Calculated properties

Q: What does r2SCAN+rVV10 give for Ta3SBr7 in Cm?
A: The rms displacement along one axis at 298 K (Ta) is 0.085 Å, the rms displacement along one axis at 298 K (S) is 0.094 Å and the rms displacement along one axis at 298 K (Br) is 0.104 Å.

Task: estimate the DFT-r2SCAN result for FeSb2O6 in P42/mnm.
Answer: calculated band gap with spin-orbit coupling 0.00 eV

Task: estimate the r2SCAN+U and HSE06 result for CrTiMoO6 in P42nm.
Answer: highest polar longitudinal frequency 809 cm-1

Q: What does HSE06 + spin-orbit coupling give for electron transport in Zn2GeF6 in P-31m?
A: The Seebeck coefficient at 900 K (doping 1e+18 per cm³) is -583 μV/K, the Seebeck coefficient at 900 K (doping 1e+19 per cm³) is -386 μV/K, the Seebeck coefficient at 900 K (doping 1e+20 per cm³) is -198 μV/K and the Seebeck coefficient at 900 K (doping 1e+21 per cm³) is -79 μV/K.